{"compound": "amorphous Al₂O₃ surface with an OH density of 7.2 nm⁻²", "system": "reaction [C6H6N]* + Mo(C6H6)2 → [C6H6N]Mo(C6H6)* + C6H6 at a full inhibitor layer of aniline (bound by aniline + OH* → C6H6N* + H2O; 4.5 per nm²), 10 Pa gas pressure, 1.11 nm² cell", "method": "transition-state theory on HSE06-D3(BJ)//r2SCAN+rVV10", "remark": "not checked against measurements; a higher saddle may lie on the way; a structure isn't fully relaxed; from a constrained structure, not a true saddle; one patch of a glass that a learned potential made; the slab has a lower form; with estimated vibrations", "log10 of the probability of reaction per gas-surface collision at 250 °C": -51.9}
{"compound": "free-standing (-111) slab of monoclinic (P21/c) ZrO₂ with 5 cation layers", "system": "NH groups replacing surface oxygen one for one, 4 per 44 Å² on each face", "method": "r2SCAN+rVV10", "remark": "not checked against measurements", "E_surf (mean of both faces, relative to the crystal and free NH3 and H2O at 0 K) [J m⁻²]": 3.03, "E_form referenced to monoclinic P21/c bulk and free molecular NH₃ and H₂O at 0 K [meV per cation]": 838.1, "energy of reaction of the bare film with NH₃ to release H₂O, per O replaced by NH (exothermic if negative) [eV]": 1.152}
{"compound": "free-standing Hf₀.₅Zr₀.₅O₂ slab (parent phase: polar orthorhombic Pca21, orientation: (011), cation layers: 8)", "system": "P ∥ c, alternating Hf/Zr planes, 3 NH₃(ads)/37 Å² on each face", "method": "one-shot HSE06 on r2SCAN+rVV10 orbitals and geometries", "remark": "not checked against measurements; some molecules are loosely bound and turn easily; sensitive to the arrangement of H; the k-mesh can miss a band edge", "IP of the P+ surface [eV]": 4.30, "ionisation potential at the negatively polarised face [eV]": 5.23, "χ (P⁺ surface) [eV]": 0.76, "Eea (negatively polarised face) [eV]": 1.69, "theoretical E_gap (counting any surface states) [eV]": 3.54}
{"compound": "a single Ti adatom on Ti(0001) under 1.5% of biaxial compression", "method": "transition-state theory on RPBE with PBEsol's prefactor", "remark": "not checked against measurements; only a scale, as the barrier is under 3 kT", "hopping rate per path in the easiest direction at 250 °C [s⁻¹]": 8.3e+10, "hopping rate per path in the easiest direction at 400 °C [s⁻¹]": 1.4e+11}
{"compound": "gas-phase reaction In(CH2SiMe3)Cl2 → InCl2 + CH2SiMe3", "method": "a collision-limit estimate on PBE0-D3(BJ)", "remark": "not checked against measurements", "log10 of the upper limit to the high-pressure-limit rate constant (s⁻¹) at 200 °C": -8.9, "log10 of the upper limit to the high-pressure-limit rate constant (s⁻¹) at 300 °C": -3.8, "log10 of the upper limit to the high-pressure-limit rate constant (s⁻¹) at 400 °C": -0.3}
{"compound": "near-interface O vacancy with added NH, for a-Al₂O₃ on a-In₃GaZn₂O₈", "system": "depth in a-In₃GaZn₂O₈ = 0.4 Å, relative to interface 1", "method": "r²SCAN", "remark": "one site in one model; not checked against measurements", "binding energy of NH at the defect relative to a free NH radical (positive if bound), same charge +1 before and after [eV]": 3.85, "binding energy of NH at the defect relative to a free NH radical (positive if bound), same charge 0 before and after [eV]": 4.87}
{"compound": "aqueous cleavage of the In-O bond of In(OH)2(H2O)-OSn(OH)3 (a cluster model of an oxide of In, Ga, Zn or Sn, such as IGZO or ITO) by acid hydrolysis with H3O⁺", "system": "reactants plus 3 explicit H2O, etchant conc. 1 M, hydrolysis route", "method": "ωB97M-V/C-PCM//B3LYP-D4", "remark": "this method missed its lab check; the metal has fewer neighbors than in many solids, so may react far more easily than its film; the metal may hold too few waters; ωB97M-V's barriers on metals are below measured ones; forms with a further bridge, which can be much lower, were left out", "Δ‡G at 25 °C (greatest increase from the reactants or any preceding local minimum) [kJ mol⁻¹]": 68.5, "log10 of the pseudo-first-order Eyring rate constant per bond in s⁻¹ at 25 °C and 1 mol/L etchant": 0.8}
{"compound": "interstitial vanadium inside the layer in free-standing monolayer 2H-WS2", "method": "HSE06", "remark": "the same atoms are lower as another defect; a hybrid suits the metal reservoir poorly; not checked against measurements", "E_f(q = 0), μ_V = μ(bcc V) [eV]": 4.51}
{"compound": "COS on H-terminated Si₀.₅Ge₀.₅(100)-(2×1), with one H per dimer atom", "system": "0.82 intact molecules per nm²", "method": "r2SCAN+rVV10", "remark": "one random arrangement of the alloy", "surface distortion energy [eV]": 0.01, "deformation energy of the adsorbate [eV]": 0.00, "adsorbate-surface interaction energy E_int at the adsorbed geometry [eV]": -0.22, "nonlocal dispersion contribution to the adsorption energy [eV]": -0.16, "ΔZPE of adsorption [eV]": 0.01, "maximum adsorbate vibrational wavenumber (harmonic approximation) [cm-1]": 2103}
{"compound": "conversion of adsorbed Ti(NH₂)Cl to adsorbed Ti(HCl)(NH) on the N/Ti-terminated TiN(100) surface", "method": "optB88-vdW//rev-vdW-DF2", "remark": "the same calculation in rev-vdW-DF2 missed its lab check", "transition-state energy relative to the adsorbed reactant [eV]": 3.19}
{"compound": "cluster of 5 Sn atoms on adsorbate-free Si(100) in the p(2×2) buckled-dimer reconstruction", "system": "without surface reaction", "method": "PBEsol", "remark": "the same calculation in r2SCAN+rVV10 missed its lab check; the flat form isn't level", "energy of the heaped or upright form less the flat-lying form [eV]": 1.28}
{"compound": "[Sn(C₂O₄)(OH)₂(H₂O)₂]⁰(aq)", "system": "octahedral, singlet, ligand bound by 2 carboxyl O; ligand, in any protonation state: oxalate", "method": "B3LYP-D4/C-PCM with no outer waters", "bond distance between the tin centre and the carboxyl O donor atom [Å]": 2.105, "r(Sn-OH) [Å]": 1.994, "Sn–O distance to the aqua ligand [Å]": 2.215}
{"compound": "Σ9 (114)[1-10] symmetric tilt grain boundary in bcc W", "system": "pulled along its normal at 0 K with the lateral lattice held, 34-site bicrystal 4.5 Å across at its narrowest with boundaries 13 Å apart, 450 eV cutoff, strain counted from the clean bicrystal's length", "method": "r²SCAN", "distance between the W-W neighbours that the load stretches most (at 0% strain) [Å]": 3.18, "radius of the largest cavity at a strain of 0%, from its centre to the nearest nucleus [Å]": 2.2}
{"compound": "Si(OEt)4 adsorbed on bare Ir(111)", "system": "coverage 0.98 per nm², intact", "method": "r2SCAN+rVV10", "surface distortion energy [eV]": 0.05, "deformation energy of the adsorbate [eV]": 0.29, "adsorbate-surface interaction energy E_int at the adsorbed geometry [eV]": -1.99, "nonlocal dispersion contribution to the adsorption energy [eV]": -1.19}
{"compound": "Ge", "system": "P at an interstitial site (Pᵢ), q = +1, no scattering by free electrons or holes", "method": "HSE06 (partly with r2SCAN force constants) + T-matrix and Boltzmann transport", "remark": "the same calculation in r2SCAN missed its lab check on dopants that give free carriers; from a small supercell, whose images affect the defect strongly", "kL (300 K, defect conc. 1e17 cm⁻³) [W/m-K]": 66.0, "κph (T = 300 K, n_def = 1 × 10¹⁸ cm⁻³) [W/m-K]": 62.4, "lattice heat conductivity for 1 × 10¹⁹ defects per cubic centimeter at 300 K [W/m-K]": 47.8, "lattice contribution to the thermal conductivity at 300 K with 1 × 10²⁰ defects per cm³ [W/m-K]": 23.2}
{"compound": "Mo/Mo₂O₅/Mo sandwich with bcc (110) leads and ~7 Å of melt-quenched Mo₂O₅", "system": "most stable of 3 small samples, stacking sequence given bottom to top, close-packed rows aligned", "method": "LDA + Landauer transport", "remark": "the same calculation in r2SCAN missed its lab check on sharp joins of pure metals; a learned potential made the glass; the film has reacted with the leads; its magnetic state is unsure", "area-specific resistance [fΩ m²]": 4.99, "average reflection probability R [%]": 85.8, "Landauer G/A [×10¹⁵ S/m²]": 0.1718}